Computed values

With r2SCAN+D3(BJ)-ATM+SOC, we obtain for a substitutional scandium impurity at the tellurium site (ScTe) in hexagonal gallium telluride (1/16 substitution) (remark: doubtful: it includes the strain energy of another functional's geometry) a substitution energy of 1.92 eV.
Calculations on a 2D sheet of NbWSSe₃ (Pmn2₁) (1-layer slab) with OFR2 yield a density of states within about 0.2 eV of the Fermi level of 0.451 states/eV per atom.
Calculations on a substitutional lead impurity at the titanium site (PbTi) (next to 3 C and 1 N) in Ti₈C₃N₂ (C2/m) (1/16 substitution) with PBEsol yield a substitution energy of 5.48 eV.
With r2SCAN, we obtain for LaPd₂Ga (R-3m) a density of states within about 0.2 eV of the Fermi level of 0.514 states/eV per atom and a mean Fermi velocity of 5.478 10⁵ m/s.
Calculations on the (100) facet of BaPtNiAl₅ (Imm2) (10.3 Å thick film) with mBEEF yield a density of states within about 0.2 eV of the Fermi level of 0.529 states/eV per atom.
With optPBE-vdW, we obtain for a neutral missing sulfur atom (VS) (site 1 of 4) in Cd₃Hg₃S₄Te₂ (P3m1) (48-atom simulation cell, with respect to the elemental phases) a formation energy of 2.90 eV.
Calculations on Ga₇AlP₄As₄ (R3m) with HSE06 yield a calculated widest gap near the Fermi level of 1.978 eV and a calculated gap between filled and empty levels of 1.978 eV.
Calculations on a substitutional molybdenum impurity at the niobium site (MoNb) in niobium monosulfide (P3m1) (1/18 substitution) with HSE06 yield a density of states within about 0.4 eV of the Fermi level of 0.482 states/eV per atom.
With r2SCAN, we obtain for a substitutional selenium impurity at the antimony site (SeSb) (next to 3 Al and 1 Ga) in Ga₅Al₃Sb₈ (Cmm2) (1/16 substitution) a substitution energy of -0.01 eV.
Calculations on a substitutional tantalum impurity at the vanadium site (Ta_{V}) in CaPd₃V₄O₁₂ (Im-3) (1/8 substitution) with r2SCAN yield a lattice constant a of 7.438 Å, a mean distance from the doped site to its 6 nearest neighbours of 1.980 Å and a change in volume per atom of 1.983 %.
With rVV10, we obtain for neutral antisite tellurium on the sulfur sublattice (TeS) (site 3 of 7) in Ta₂W₂S₇Te (P3m1) (36 atoms/cell) a density of states within about 0.4 eV of the Fermi level of 0.461 states/eV per atom.
Calculations on the (001) facet of YCo₄Sn₆ (I-42m) (4.6 Å thick film) with r2SCAN yield a work function of 4.64 eV.
With HSE06, we obtain for RuCo₂Ni₂RhAl₆ (Pmm2) a volume of 12.2 Å³ per atom.
Calculations on a neutral Au vacancy (next to 3 Bi and 5 Sb) in In3Au4Sb3Bi2 (Cm) (36-atom cell, from the pure elements) with r2SCAN (remark: doubtful: it includes the strain energy of another functional's geometry) yield a formation energy of 0.27 eV.
Calculations on the (110) facet of Y₂ZnAl (Fm-3m) (7.5 Å thick film) with r2SCAN+D3(BJ)-ATM+SOC yield a work function of 3.73 eV.
Calculations on Zr2TiSi2 (P4/mbm) with PBEsol yield a formation energy of -0.92 eV per atom.
Calculations on a (010) thin film of CrPt₅ (slab thickness of about 12 Å) with mBEEF yield a net magnetic moment of 0.49 μB per atom.
With HSE06, we obtain for the (100) facet of BaAu₂Ga₂ (I4/mmm) (6.8 Å thick film) a calculated band gap of 0.00 eV.
Calculations on the (11-20) facet of KHoS₂ (R-3m) (4.0 Å thick film) with HSE06 (remark: not the ground state) yield an electron affinity of 1.94 eV.
Calculations on a substitutional gallium impurity at the mercury site (GaHg) in HgGeSe (P3m1) (x_Ga = 25%) with LDA yield a density of states within about 0.4 eV of the Fermi level of 0.292 states/eV per atom.
Calculations on Sn₅Si₄Ge (Cm) with HSEsol (remark: doubtful: it includes the strain energy of another functional's geometry) yield an energy of mixing from SnGe and SnSi in the Cm structure of 6.533 meV/atom.
With HSE06, we obtain for Sn substituting for Al (site 1 of 2) in In2GaAl3Sb6 (Pmm2) (1 in 6) a calculated widest gap near the Fermi level of 0.297 eV and a calculated gap between filled and empty levels of 0.000 eV.
With r2SCAN, we obtain for the (001) facet of YNi₄P₂ (P4₂/mnm) (5.3 Å thick film) a density of states within about 0.2 eV of the Fermi level of 0.861 states/eV per atom.
Calculations on the (100) facet of Ca₂AsH (P4/nmm) (4.4 Å thick film) with PBEsol yield a surface energy of 0.58 J/m².